Simulation summary

one-shot HSE06 on r2SCAN+rVV10 orbitals and geometries gives a free-standing (101) film of 8 cation layers cut from polar orthorhombic (Pca21) ZrO2 (polar axis c, with 1 H2O taken up on each face and 1 × (H⁺ taken off on the positive face and H⁺ added on the negative face) per 37 Å² cell) (remark: not checked against measurements; sensitive to the arrangement of H; the k-mesh can miss a band edge) an electron affinity (from the bulk band edge, polarization's positive face) of 1.37 eV and an electron affinity (from the bulk band edge, polarization's negative face) of 1.81 eV.
transition-state theory on optB88-vdW//r2SCAN+rVV10 predicts that the reaction MoO2Br2 → MoO2Br* + Br* at a full inhibitor layer of (dimethylamino)trimethylsilane (bound by SiMe3(NMe2) → SiC5H14N* + ½ H2; 2.0 per nm²), less one molecule per cell, on clean Mo(110) (1.54 nm² cell, gas at 10 Pa) (remark: not checked against measurements; an upper limit; with estimated vibrations) has a log10 of the reaction probability per collision (400 °C) of 0.0.
ωB97X-D3(BJ) predicts that gaseous SiFBr3 (name: tribromofluorosilane) has a zero-point energy of 0.196 eV, a lowest harmonic wavenumber of 104 cm-1 and a highest harmonic wavenumber of 930 cm-1.
rev-vdW-DF2 gives WBr₅(a) → WBr₄(a) + Br(a) on the Si-terminated (112) face of the tetragonal polymorph of WSi₂ (remark: this method puts whole depositions too far uphill; the surface itself rearranges) a reaction energy (each species adsorbed separately) of -0.63 eV.
r2SCAN + a Boltzmann size-effect model gives B2 LuPd ((001) top surface, current along [100], single crystal with fully diffuse surfaces) (remark: not checked against measurements; its bulk resistivity comes from a calculation that missed its lab check) a square-wire resistivity at 295 K (5 nm wide) of 17.3 μΩ cm, a square-wire resistivity at 295 K (10 nm wide) of 12.7 μΩ cm and a square-wire resistivity at 295 K (20 nm wide) of 10.2 μΩ cm.
HSE06 ΔSCF on r2SCAN+rVV10 geometries gives a C atom (in C2H5; bonded to 2 H and C, and to Si of the surface) of reacted ZnEt2 (split into C2H5Zn (on Ge) and C2H5 (on Si)) on H-terminated Si₀.₅Ge₀.₅(100)-(2×1) (one H per dimer atom) (coverage 0.82 per nm²) (remark: its lab check passed, but had no case like this; one random arrangement of the alloy; other products may be lower) a core-level C 1s binding energy (from the vacuum level of the adsorbate-free surface, calibrated to one measured line) of 289.03 eV.
DD-PBE0 on HSE06 geometries predicts that B on Si's site next to C on O's site in alpha-quartz SiO2 in P3221 (charge -1, spin 1, about C1 symmetry, nucleus: O with 2 Si at 1.60 to 1.63 Å, 2.78 Å from the atom with the most spin) has an isotropic ¹⁷O hyperfine coupling a of -13.7 MHz, an axial ¹⁷O hyperfine coupling b (A∥ = a + 2b) of -1.78 MHz, a quadrupole coupling eQVzz/h of ¹⁷O of -5.40 MHz and a net spin on the atom (in its Voronoi cell) of 0.029 electrons.
PBE0-D3(BJ)/SMD//B3LYP-D4 predicts that Y–O bond scission in Y(OH)F(H₂O)-OY(OH)₂(H₂O), a molecular model of Y₂O₃, via acidic hydrolysis with H₃O⁺ in water (3 further explicit waters, etchant at 1 mol/L, hydrolysis) (remark: this method missed its lab check; the change with temperature is unreliable; the metal has fewer neighbors than in many solids, so may react far more easily than its film; the metal may hold too few waters; ωB97M-V's barriers on metals are below measured ones; forms with a further bridge, which can be much lower, were left out) has a log10 of the Eyring rate per bond in s⁻¹ (80 °C, 1 mol/L of etchant) of 6.0 and a log10 of the Eyring rate per bond in s⁻¹ (160 °C, 1 mol/L of etchant) of 7.1.
ωB97M-V//ωB97X-D3(BJ) gives the gas-phase addition reaction of MoOCl₄ with NH₃ giving Mo(NH₂)(OH)Cl₄ a Eckart tunneling factor at the highest transition state (100 °C) of 2, a Eckart tunneling factor at the highest transition state (200 °C) of 1.5, a Eckart tunneling factor at the highest transition state (300 °C) of 1.3 and a Eckart tunneling factor at the highest transition state (400 °C) of 1.2.
r2SCAN meta-GGA gives an In atom (bonded to 5 O; to 4 O without the defect; 3.43 Å from the defect) at an O vacancy (charge +2; the missing O was bonded to 3 In and 1 Zn; nearest metals In at 2.4 Å, In at 2.6 Å, Zn at 2.8 Å, In at 3.2 Å and Zn at 3.3 Å) in low-density amorphous structure of InGaZnO₄ at 5.24 grams per cubic centimetre (remark: such values missed their lab check, which had only other elements; a learned potential made the glass; includes a lasting rearrangement of the glass; the sign means little, as η is near 1) a quadrupole coupling C_Q of ¹¹⁵In of 231 MHz and a field-gradient asymmetry η of 0.93.
PBE0-D3(BJ)//ωB97X-D3(BJ) predicts that the Br⁻ + AuBr⁺ ion-pair channel of gas-phase AuBr₂ under electron impact (remark: not checked against measurements) has a thermochemical threshold energy at 0 K of 8.82 eV.
optB88-vdW//PBE0-D3(BJ) predicts that the gas-phase reaction cyclo[C(CH3)(SiI3)CHCHCHCH] → cyclo[C(CH3)(SiI2)CHCHCHCH] + I (remark: not checked against measurements) has a reaction enthalpy at 298 K of 267.6 kJ/mol.
ωB97X-D3(BJ) predicts that gaseous ZrCl3Br (name: bromotrichlorozirconium) has a Hirshfeld charge on the Zr atom of 0.60 e, a Hirshfeld charge on each Cl atom of -0.16 e and a Hirshfeld charge on the Br atom of -0.13 e.
r2SCAN+rVV10 gives the reaction [C4H9S]* + MoO2Cl2 → Cl* + [C4H9S]MoO2Cl at a full inhibitor layer of butanethiol (bound by BuSH + OH* → C4H9S* + H2O; 3.3 per nm²) on amorphous HfO₂ film surface with an areal OH density of 6.7/nm² (1.19 nm² cell) (remark: not checked against measurements; one patch of a glass that a learned potential made; the separated products may be too high) a reaction energy (from the separated reactants to the separated products) of -0.31 eV.
ωB97M-V//ωB97X-D3(BJ) predicts that NiF₃⁻(g) → NiF₂(g) + F⁻(g) (remark: not checked against measurements) has a dissociation energy at 0 K of 3.30 eV.
r2SCAN meta-GGA predicts that polar orthorhombic (Pca21) Hf₀.₅Zr₀.₅O₂ with Ce on 6.25% of the cation sites ((001) film at +2% biaxial strain, one quasi-random Hf15Zr15Ce2O64 cell, uniform polarization reversal with oxygen crossing the cation planes, through Pbcm) (remark: not checked against measurements) has a switching barrier of 172.3 meV per formula unit, an energy of the reversed state relative to the start, with the dopants left in place of 0.1 meV per formula unit and a spontaneous polarization (half the charge switched along c) of 74.0 μC/cm².